First-principles data

O vacancy with 2 added H atoms near the amorphous HfO₂/amorphous InGaZnO₄ interface (0.0 Å into the amorphous HfO2 from interface 1) was studied in TASK (remark: one site in one model; a metastable level in HSE06; the glass itself may hold the carrier; the passivant doesn't stay bonded at the defect; the defect moves or rebonds away from this site; includes a wider rearrangement of the stack; the same calculation in HSE06 missed its lab check), where its transition level above valence band of amorphous InGaZnO4 (+3/+2) equals 2.21 eV. V_N defect in the interface region of Si₃N₄ on Si(111) (1.2 Å into the amorphous Si3N4 from interface 2, at a site bonded to 3 Si) was studied in hybrid DFT (HSE06) (remark: one site in one model; this method missed its lab check), where its isotropic Si-29 hyperfine coupling of the atom with the most spin (charge state 0) equals -769.9 MHz. Within HSE06 (partly with r²SCAN force constants) + T-matrix and Boltzmann transport, a Li-for-Si substitution in 4H-SiC (4H polytype, quasi-cubic (k) Si site, charge -3, no free-carrier scattering, averaged over directions) (remark: the same calculation in r2SCAN missed its lab check on dopants that give free carriers; the defect's scattering is probably a little low) is found to have a lattice thermal conductivity at 300 K (1e17 defects/cm³) of 471 W/(m K), a lattice thermal conductivity at 300 K (1e18 defects/cm³) of 467 W/(m K), a lattice thermal conductivity at 300 K (1e19 defects/cm³) of 436 W/(m K), a lattice thermal conductivity at 300 K (1e20 defects/cm³) of 296 W/(m K) and a lattice thermal conductivity at 300 K (1e21 defects/cm³) of 123 W/(m K). Within LC-ωPBE-D3(BJ)/SMD//B3LYP-D4, hydrolytic Zr–N bond cleavage with H₃O⁺ in acidic aqueous solution (oxidised zirconium nitride surface modelled as a Zr(OH)₃-NHZr(OH)₃ cluster) (3 further explicit waters, etchant at 1 mol/L, hydrolysis) (remark: this method missed its lab check; rough, as its top isn't a saddle; the metal has fewer neighbors than in many solids, so may react far more easily than its film; the metal may hold too few waters; ωB97M-V's barriers on metals are below measured ones; forms with a further bridge, which can be much lower, were left out) is found to have a Gibbs energy barrier at 25 °C (largest rise from the reactants or any minimum reached first) of 53.6 kJ/mol and a log10 of the Eyring rate per bond in s⁻¹ (25 °C, 1 mol/L of etchant) of 3.4.